DFT results

According to GGA-PBEsol, Zn2SnGeP4 (I-4) has a wavenumber of the lowest-lying optical phonon at the Brillouin zone centre (negative if imaginary) of 85.70 1/cm, a lattice thermal conductivity (κxx + κyy + κzz)/3 at 300 K of 32.13 W/m-K, an in-plane (⊥ c) lattice thermal conductivity at 300 K of 32.13 W/m-K, a lattice thermal conductivity in the c direction at 300 K of 32.14 W/m-K and an orientation-averaged phonon thermal conductivity at 300 K for isotopically pure material of 36.17 W/m-K.
At the GGA-PBEsol level, SnPbSi (P-3m1) shows a volume of 31.2 Å³ per atom.
At the HSE level, L12 Ir3V (under an applied pressure of 6 GPa) shows a density of states within about 0.2 eV of the Fermi energy of 0.341 states/eV per atom and a Fermi velocity averaged over the Fermi surface of 6.610 10⁵ m/s.
At the PET-OMAD-S+D3(BJ) (machine-learned potential) level, HfSSe (P3m1) (+1% (0001) biaxial strain) shows a volume of 21.7 Å³ per atom.
According to GGA-PBEsol, Cs3Li3Sb2 (R-3m) has a wavenumber of the lowest-lying optical phonon at the Brillouin zone centre (negative if imaginary) of 31.53 1/cm, an average electronic part of the relative permittivity of 6.341 and a polarization-averaged long-wavelength refractive index of 2.518.
At the SG4 level, C49 hafnium disilicide (remark: without LO-TO splitting) shows a highest optical phonon frequency at Γ of 449 1/cm.
At the r²SCAN level, AuCs3I2 (I4/mmm) shows an electron effective mass of 0.58 m_0.
At the HSE level, AlCo3Zr2 (R-3m) shows a bulk modulus K of 163 GPa.